DFT results

Within r²SCAN, NiTi$_2$W (Immm) is found to have a DOS within ~0.4 eV of E$_F$ of 0.612 states/eV per atom.

Within r²SCAN, CdS$_4$Te$_2$Zn$_5$ (P3m1) is found to have a heat of formation of -0.75 eV/atom.

Within PBEsol, TeZn (F$\bar{4}$3m) is found to have a κ$_l$,avg (300 K) of 23.08 W/(m K) and a direction-averaged lattice contribution to the thermal conductivity at room temperature with every element isotopically pure of 24.46 W/(m K). As measured, it has a thermal conductivity of 0.18 W/(cm K) (300 K, lattice part).

InPdPt (C2/m) (+3.6% shear strain between [010] and [001]) was studied in PET-OMAD-S (machine-learned potential), where its energy relative to the unstrained structure equals 4.266 meV per atom and its shear component of the stress tensor equals 2.332 GPa.

SrZrP2O8 (P-3m1) was studied in LDA, where its harmonic mean of the directional hole effective masses equals 2.229 m0, its shear modulus (VRH average) equals 46.20 GPa, its Hill-averaged Young's modulus equals 117.7 GPa, its second-order elastic constant C$_{11}$ equals 185.9 GPa and its second-order elastic constant C$_{12}$ equals 88.04 GPa.

TiNiPd2 (P4/mmm) (at 9 GPa) was studied in PET-OMat-S (machine-learned potential), where its atomic volume equals 13.4 Å³ per atom.

Within MN12-SX, AlGaN$_2$ (Pmmn) is found to have a computed E$_g$ of 3.87 eV.

Within r²SCAN, AgAuSn (I4mm) is found to have a basal-plane ρλ of 10.91 10⁻¹⁶ Ω m², a ρ × λ parallel to the c axis of 15.29 10⁻¹⁶ Ω m² and an energy relative to the F$\bar{4}$3m phase of 39.21 meV per atom.

Within BLYP, Y3CuIn2Al3 (P-62m) is found to have an atomic volume of 23.1 Å³ per atom.

Al$_3$BP$_3$Sb (P3m1) was studied in r2SCAN+SOC, where its heat of formation equals -0.20 eV/atom.

L12 Pt3Pb (Pm-3m) was studied in PET-MAD-S 1.6 (machine-learned potential) (remark: without LO-TO splitting), where its highest optical phonon frequency at Γ equals 142 1/cm.

MgHfRhGa (F-43m) was studied in r²SCAN, where its heat of formation equals -0.56 eV/atom.